Computed values

compound & symmetry & case & method & remark & result \\
\hline
Y$_4$NS$_3$ & I4/mmm & - & hybrid DFT (HSE06) & - & calculated band gap 0.00 eV \\
indium vanadate & Pnc2 & - & DFT (r2SCAN) & - & formation energy -2.22 eV/atom \\
BaSrAl$_2$Ga$_2$O$_8$ & P$\bar{3}$ & biaxial ε$_∥$ = -0.5%, (0001) plane & WC & - & energy relative to the unstrained cell 0.477 meV/atom; mean in-plane stress, positive in tension -1.105 GPa \\
CaPb2TeO6 & C2/m & - & hybrid DFT (HSE06) & - & calculated smallest direct gap 3.795 eV \\
SrHOI & P63mc & at 6 GPa & DFT (r2SCAN) & without LO-TO splitting & highest zone-center phonon frequency 3727 cm-1 \\
InGa3PBi3 & Pmm2 & - & DFT-PBEsol & - & volume 29.9 Å³/atom \\
ZnCdAl$_2$As$_2$O$_2$ & P2$_1$ & - & optPBE-vdW & - & formation energy -1.09 eV/atom \\
ordered Cd$_{0.8}$Hg$_{0.2}$S & I$\bar{4}$m2 & - & CAM-B3LYP & - & volume 25.7 Å³/atom \\